Computed values

- NbTaLiAgO6 [R3, #146], +2% uniaxial strain parallel to [0001]: DFT-PBEsol (remark: doubtful: it includes the strain energy of another functional's geometry) E_strain 6.058 meV atom⁻¹
- beta-AuTi3 [Pm-3n, #223], (001) biaxial strain, ε_∥ = +2%, ε_⊥ = 0: EAM (force field) E_strain 11.01 meV atom⁻¹, mean in-plane normal stress in the tension-positive convention 4.593 GPa
- TaVC2 [P-6, #174], (11-20) biaxial strain, ε = -1.2%: DFT-PBE E_strain 2.724 meV atom⁻¹, mean in-plane normal stress in the tension-positive convention -3.113 GPa
- SnGe13 [Cm], -1% biaxial strain in the (010) plane: DFT-PBE E_strain 2.149 meV atom⁻¹, mean in-plane normal stress in the tension-positive convention -1.349 GPa
- kieserite-type MgH2SeO5, +1.5% uniaxial strain parallel to [010]: PET-OMat-S (machine-learned potential) E_strain 0.482 meV atom⁻¹, uniaxial stress σ (positive in tension) 0.887 GPa
- hexagonal-diamond germanium [P63/mmc, #194], (0001) biaxial strain, ε = -1%: Tersoff (force field) E_strain 2.659 meV atom⁻¹, mean in-plane normal stress in the tension-positive convention -1.911 GPa
- GaAl2InS6 [R3, #146], (11-20) biaxial strain, ε = +3.6%: PET-MAD-S 1.6+D3(BJ) (machine-learned potential) E_strain 23.58 meV atom⁻¹, mean in-plane normal stress in the tension-positive convention 5.328 GPa
- Na2PO8Cl [P3, #143], +3% uniaxial strain parallel to [0001]: RPBE (remark: doubtful: it relaxed to a cell whose proportions differ from the given one's by over 8%) E_strain 1.241 meV atom⁻¹, uniaxial stress σ (positive in tension) 0.621 GPa
- HgInGaTe4 [I-4], +0.75% biaxial strain in the (001) plane: PET-OMAD-S (machine-learned potential) E_strain 0.294 meV atom⁻¹, mean in-plane normal stress in the tension-positive convention 0.191 GPa
- TaSiC2 [P3m1, #156], (0001) biaxial strain, ε = +1.5%: MACE-MPA-0 (machine-learned potential) E_strain 3.193 meV atom⁻¹, mean in-plane normal stress in the tension-positive convention 2.687 GPa
- LaAgTa2O7 [I-4m2], +2% uniaxial strain along [110], other dimensions held: DFT-PBE E_strain 3.374 meV atom⁻¹, uniaxial stress σ (positive in tension) 4.026 GPa
- MgZnSe2 [P3m1], -0.8% biaxial strain in the (0001) plane: DFT-PBE E_strain 1.061 meV atom⁻¹, mean in-plane normal stress in the tension-positive convention -0.769 GPa